First-principles data

Calculations on CdGeLi2Se4 (I-4) with DFT-r2SCAN yield a net magnetization of 0.00 μB/atom. Calculations on Ba3Ni2O6 (I4/mmm) with DFT-r2SCAN yield a crystal density of 6.32 g/cm3, a formation energy with respect to competing phases of 94 meV per atom, an atomization energy per atom of 5.00 eV atom⁻¹ and a D(E_F) of 0.35 per eV per atom. With DFT-r2SCAN, we obtain for BaMg3N4Ti (Cm) a net magnetization of 0.00 μB/atom. Calculations on FePd4 (I4/m) with DFT-r2SCAN yield a bulk modulus K of 184 GPa. Calculations on BaLu2O4 (Pnma) with r²SCAN+rVV10 yield a shear modulus of 72 GPa and a Young's modulus E of 185 GPa. Calculations on MgCuP (F-43m) with derived from the RPA on a second structure type (on r²SCAN's orbitals) yield an absolute RPA energy difference relative to the ZrBeSi-type structure of 53 meV per atom. Calculations on CeGeRh (Pnma) with DFT-r2SCAN yield a net magnetization of 0.00 μB/atom. Calculations on CaCuO8P2Sr (P-1) with r²SCAN+U yield a formation energy per atom of -2.75 eV atom⁻¹. With DFT-HSE06, we obtain for AlAsSe3 (Cmc2_1) a calculated minimum vertical gap between the valence and conduction bands of 1.93 eV. Calculations on a (331)-oriented Heusler Co2FeGa surface with DFT-r2SCAN yield a surface energy of 2.45 J m-2. With DFT-r2SCAN, we obtain for full-Heusler HfInPd2 a formation energy per atom of -0.74 eV atom⁻¹. Calculations on V5Cr (P-3m1) with DFT-r2SCAN yield a volume of 13.2 A^3/atom. With DFT-r2SCAN, we obtain for AlBNa2O4 (I-4) a net magnetization of 0.00 μB/atom. With r²SCAN with spin-orbit coupling in second variation, we obtain for FeAl (iron monoaluminide) (P4/mmm) a μ_orb of the most magnetic atom (r2SCAN) of 0.051 μB. Calculations on a (201)-oriented Ca3CdO4 surface (Cmmm) with DFT-r2SCAN yield an IP of 4.39 eV. With r²SCAN+U, we obtain for GeO6V2 (P4_2/mnm) a crystal density of 5.18 g/cm3 and a formation energy with respect to competing phases of -1 meV per atom. Calculations on Pb4S3Se (R-3m) with r²SCAN+rVV10 yield a net magnetization of 0.00 μB/atom. With rev-vdW-DF2, we obtain for CaF4In2 (I4/mmm) a volume of 17.5 A^3/atom. With DFT-r2SCAN, we obtain for N8Sc5Zr3 (R-3m) a bulk modulus K of 231 GPa. With DFT-r2SCAN, we obtain for Ru2TaTi (Fm-3m) a formation energy per atom of -0.61 eV atom⁻¹. With the RPA on formation and cohesion (on r²SCAN's orbitals), we obtain for La3Si2 (P4/mbm) a RPA formation energy of -0.636 eV atom⁻¹. With DFT-r2SCAN, we obtain for MgPdTe (F-43m) a bulk modulus K of 83 GPa. With DFT-r2SCAN, we obtain for Fe3GeMn2 (P2/c) a volume of 12.1 A^3/atom. Calculations on the (221) surface of Mn3Fe5 (Cmmm) with DFT-r2SCAN yield a surface energy of 2.16 J m-2.